| compound | space group | case | method | remark | net spin moment of the cell [μB] | largest spin moment on one atom [μB] |
|---|---|---|---|---|---|---|
| Ga4BP5 | R3m, no. 160 | neutral vacancy on the B sublattice, 40-atom cell | GGA-PBEsol | doubtful: the moment doesn't fit the electron count, so bands are partly filled on this k-mesh | 0.555 | 0.066 |
| CdO | R3m | N substituting for O (site 1 of 3), 1 in 12 | r2SCAN+D3(BJ) | - | 1.031 | 0.610 |
| double perovskite strontium aluminum niobate | - | In-on-Nb substitution, 1 in 4 | WC | doubtful: the moment doesn't fit the electron count, so bands are partly filled on this k-mesh | 1.304 | 0.090 |
| zinc-blende beryllium monosulfide | - | Br-on-S substitution, 6.25% Br | GGA-PBEsol | doubtful | 0.109 | 0.003 |
| TlAlI4 | P2_1/c, no. 14 | Te-on-I substitution (site 1 of 4), 1 in 16 | LAK | - | 1 | 0.432 |
| Rb2LiVO4 | Cmc2_1, no. 36 | neutral Rb interstitial, 32-atom cell | MS-PBEl | - | 1 | 0.848 |
| KCuHfS3 | Cmcm, no. 63 | Nb-on-Hf substitution, 1 in 6 | r2SCAN+D3(BJ)-ATM | - | 1 | 0.693 |
| In5Ga2P3Sb4 | Cm | neutral In interstitial, 42-atom cell | mBEEF | doubtful | 0.051 | 0.009 |